First-principles data

rev-vdW-DF2 gives the reaction NHNH* → NHN* + H* on Mo(321) a TS N···H distance (bond cleavage) of 1.31 Å, a magnitude of the imaginary vibrational wavenumber at the saddle point, slab kept rigid of 1121 cm^-1, a net charge on the adsorbate at the saddle point (Bader partitioning) of -1.28 e and a ΔZPE‡ (forward) of -0.19 eV. HSE06-D3(BJ)//r2SCAN+rVV10 predicts that the reaction PH3(g) → PH2* + H* (dissociative adsorption; PH2 goes to the Ga atom and H to the As atom) at two bonded surface atoms (bare Ga and bare As) on clean (110) face of Al$_{0.5}$Ga$_{0.5}$As (1.36 nm² surface cell) (remark: not checked against measurements; one random arrangement of the alloy) has a precursor-state adsorption energy before reaction (negative = bound) of -0.96 eV and a reaction energy relative to the separated reactants of -0.68 eV. CCSD(T)//PBE0-D3(BJ) predicts that the gas-phase reaction WH2Cp2 → WCp2 + H2 (remark: not checked against measurements) has an enthalpy change for the reaction at 298 K of 183.0 kJ mol⁻¹. DFT (r2SCAN) gives nitrogen substituting for oxygen in amorphous indium gallium zinc oxide (In:Ga:Zn = 1:1:2) (on a threefold-coordinated O site with Ga (1.84, 1.88 Å) and Zn (1.97 Å) neighbors in the pristine host) (remark: a learned potential made the glass; not checked against measurements, and a related check on crystals missed; a single hole may be bound too weakly; one site in one model; includes a lasting rearrangement of the glass) a trap depth E$_{c}$ − E$_{t}$ (+/0) of 0.40 eV and a trap level E$_{t}$ − E$_{v}$ (+/0) of 0.97 eV. ωB97M-V/SMD//B3LYP-D4 predicts that Ge–S oxidation by H$_{2}$O$_{2}$(aq) in GeS$_{2}$ modeled as the GeH$_{2}$(OH)-SGeH$_{3}$ cluster (extra explicit H2O: 3, etchant: 1 mol/L, reaction type: multistep oxidation) (remark: this method missed its lab check; no saddle was found, so a constrained structure stands in for it) has an electronic energy of transition state 3, where the germanium–oxygen bond forms, relative to infinitely separated reactants of -139.6 kJ mol⁻¹. rev-vdW-DF2 predicts that bare TiN(111), ending in Ti has a WF of 4.7 eV. RPBE//r2SCAN+rVV10 predicts that the etch step (*O)Si(OH)3 + HF(g) → *OH + SiF(OH)3(g) (HF breaking the last Si-O back bond; once the site has reacted with 2 H2O) on OH-terminated SiO$_{2}$(101) (α-cristobalite, single silanols, 4.9 OH nm⁻²) (1.63 nm² surface cell) (remark: not checked against measurements) has an adsorption energy of the pre-reaction complex (negative if exothermic) of -0.45 eV, a reaction energy from separated reactants to separated products of -0.56 eV, a ΔE$_{r}$ for the most favorable site identified (isolated reactants → isolated products) of -0.59 eV, a ΔE (separated reactants → adsorbed products) of -0.87 eV and a desorption energy of the gas-phase product of 0.31 eV. DFT (LDA) gives wurtzite Al0.75Sc0.25N with Mg on 4.17% of the cation sites and O on 4.17% of the anion sites (stress-free, one quasi-random Al34Sc12Mg2N46O2 cell) (remark: the same calculation in r2SCAN+rVV10 missed its lab check) an ε$_{xx}$^∞ (x ⊥ c) of 5.10 and an ε$_{zz}$^∞ (z ∥ c) of 5.33. ωB97X-D3(BJ) gives the reactant complex of the gas-phase insertion WOF4 + SiCl2 → WO(SiCl2F)F3 (singlet) a relative entropy at 298 K and 1 bar (vs. separated reactants) of -159.2 J/(mol K), a length of the additional W-Cl bond between the two reactants of 2.66 Å, a Mayer bond order of the extra tungsten–chlorine bond connecting the two reactant fragments of 0.39 and a Hirshfeld partial charge summed over the first reactant's atoms of 0.02 e. rev-vdW-DF2 gives one Nb atom on defect-free freestanding single-layer 1H-TaS$_{2}$ (remark: the same calculation in r2SCAN+rVV10 missed its lab check) a maximum binding energy over all sites, relative to the free atom (positive = bound) of 6.88 eV, an energy at the penetration transition state, referenced to the free atom of -3.95 eV, a relative energy of the deepest site (zero: Nb atom in its bulk) of 0.47 eV and a transition-state energy for passing through the sheet, relative to bulk Nb of 3.40 eV. transition-state theory on HSE06-D3(BJ)//r2SCAN+rVV10 gives the etch step (*Si)SiF3 + HCl(g) → *SiH + SiClF3(g) (HCl breaking the last Si-Si back bond; once the site has reacted with 2 HF) on Si(111) covered by 1 ML H (one per top Si atom) (1.15 nm² surface cell) (remark: r2SCAN+rVV10 missed its lab check on barriers; a higher saddle may lie on the way; other bonds change too) a base-10 logarithm of the forward rate per unoccupied site in s⁻¹, from the gas at 1 Torr, 25 °C of -25.0, a base-10 logarithm of the forward rate per unoccupied site in s⁻¹, from the gas at 1 Torr, 250 °C of -12.8, a base-10 logarithm of the forward rate per unoccupied site in s⁻¹, from the gas at 1 Torr, 600 °C of -6.3, a log10 of the first-order rate constant in s⁻¹ for reaction of the adsorbed reactant at 25 °C of -19.2 and a log10 of the first-order rate constant in s⁻¹ for reaction of the adsorbed reactant at 250 °C of -5.8. r2SCAN+rVV10 predicts that N$_{2}$O adsorbate on a clean CoSi$_{2}$(111) substrate ending in a Si/Co/Si trilayer (not dissociated, surface concentration 0.91E14 cm-2) (remark: not checked against measurements; at best metastable, as a reacted form is lower in r2SCAN+rVV10) has an adsorption energy, defined as E(adsorbate/surface) − E(surface) − E(free adsorbate) of -1.58 eV.